Calculated properties

| crystal | space group | case | method | calculated energy band gap [eV] |
|---|---|---|---|---|
| GaAl2As2Sb | I-4m2 | uniaxial strain ∥ [100]: +1.5% | GW (G0W0@PBEsol) | 1.56 |